bare (111) face of copper, reaction MoO2Cl2 → MoO2Cl* + Cl* at a full inhibitor layer of pyridine (bound by pyridine → C5H4N* + ½ H2; 4.7 per nm²), less one molecule per cell,, 1.48 nm² cell, gas at 10 Pa by transition-state theory on r²SCAN+rVV10 (remark: not checked against measurements; the inhibitors move aside, over an unknown barrier; the product can fall back, so it assumes a further step that takes 1 s; with estimated vibrations) => log10 of the net rate per site in s⁻¹, ignoring competing reactions (250 °C) 3.5, log10 of the net rate per site in s⁻¹, ignoring competing reactions (400 °C) 1.5, log10 of the net rate per site in s⁻¹, ignoring competing reactions (550 °C) -1.1
reaction Ta(N(CH3)2)4(NH3)* → Ta(N(CH3)2)4* + NH3* on N-terminated ε-TaN(10-11) by rev-vdW-DF2 => Ta-N distance in the transition state (breaking bond) 2.72 Å, magnitude of the transition state's imaginary frequency (rigid slab) 94 cm-1, net Bader charge on the adsorbate in the transition state 0.14 e, zero-point correction to the forward barrier -0.06 eV
reaction Ru(C6H6)* + O* → Ru(cyclo[CCHCHCHCHCH])* + OH* on Ru(0001) by rev-vdW-DF2 => C-H distance in the transition state (breaking bond) 1.47 Å, H-O distance in the transition state (forming bond) 1.16 Å, magnitude of the transition state's imaginary frequency (rigid slab) 1105 cm-1, net Bader charge on the adsorbate in the transition state -0.62 e, zero-point correction to the forward barrier -0.19 eV
gas-phase dissociative ionization e⁻ + MeCH=NH → HCNH + CH3⁺ + 2 e⁻, parent molecule: ethanimine by r²SCAN-D4//ωB97X-D3(BJ) => thermochemical threshold energy at 0 K 13.67 eV
non-crystalline Ga₂O₃, Ga atom (neighbours O at 1.88, 1.91, 1.97 and 2.35 Å; H at 1.54 Å; nearest metal Ga at 3.08 Å; 1.54 Å from the defect) at an O vacancy holding one H (charge -1; as H on metal; the missing O was bonded to 3 Ga; nearest metals Ga at 1.7 Å, Ga at 1.9 Å, Ga at 2.3 Å, Ga at 3.4 Å and Ga at 3.6 Å) by HSE06 ΔSCF on r²SCAN geometries (remark: not checked against measurements; a learned potential made the glass; metals trap two of the electrons, and in HSE06 such forms are almost never as stable as charge +1; without the cell's charged background, about 0.2 eV higher per unit of positive charge) => core-level Ga 2p binding-energy shift (relative to its element's mean in the defect-free film) -0.08 eV
amorphous HfO₂ surface bearing 6.7 OH per square nanometre, etch step *Hf + *OH + HBr(g) → *Hf-Br + H2O(g) (HBr turning OH into H2O), 1.19 nm² cell by r²SCAN+rVV10 (remark: one patch of a glass that a learned potential made) => zero-point correction to the adsorption energy before reaction 0.03 eV, zero-point correction to the reaction energy (from the separated reactants to the separated products) 0.05 eV
Al(C₂H₅)₂Br* decomposition to Al(C₂H₅)Br* + C₂H₅* on an Al-terminated γ-TiAl(110) slab by rev-vdW-DF2 (remark: this method puts whole depositions too far uphill) => reaction energy (each species adsorbed separately) -0.04 eV
ligand dissociation AlH₂(N(CH₃)₂)* → AlH₂* + N(CH₃)₂* on the Al/Sc-terminated (111) facet of Al₃Sc by optB88-vdW//rev-vdW-DF2 (remark: this method puts whole depositions too far uphill) => reaction energy (each species adsorbed separately) 0.31 eV
beta-trisilicon tetranitride (space group P6₃/m), interstitial N, net spin 0 μB at charge -1 and 1 μB at charge -2, in a metastable form at charge -1 by HSE06 + one-dimensional multiphonon theory (remark: one charge is never the lowest (negative U); such values missed their lab check badly, and real capture can be far faster) => direct multiphonon capture cross-section at 300 K (electron capture at charge -1) 4.3e-21 cm², direct multiphonon capture cross-section at 150 K (electron capture at charge -1) 2.6e-22 cm², direct multiphonon capture cross-section at 450 K (electron capture at charge -1) 3.1e-20 cm², direct multiphonon capture coefficient at 300 K (electron capture at charge -1) 6e-14 cm³/s, activation energy of the capture cross-section near 300 K (electron capture at charge -1) 0.12 eV
indium monophosphide (space group F-43m), anti-phase boundary on the (110) plane, after sliding sideways from the ideal structure, with 10×10²⁰ free electrons per cm³ by r²SCAN => expansion normal to the fault -0.029 Å
loss of H⁺ from [CrO₂(O₂)(OH)]⁻ to give [CrO₃(O₂)]²⁻ in aqueous solution, ligand, in any protonation state: peroxide by ωB97M-V/SMD//B3LYP-D4 with 12 explicit outer waters (remark: this method missed its lab check; the method's mean absolute error on like measurements is 1.6 log units) => pKa at 25 °C 11.3, standard Gibbs energy of reaction at 25 °C 64.8 kJ/mol
clean TiN(100) surface, bis(tert-butylimido)bis(dimethylamido)molybdenum adsorbed on a full inhibitor layer of 3-hexyne (bound by hexyne → C6H9* + ½ H2; 2.8 per nm²), less one molecule per cell,, 1.78 nm² cell by rev-vdW-DF2//r²SCAN+rVV10 (remark: not checked against measurements) => molecular adsorption energy (negative if bound) -0.90 eV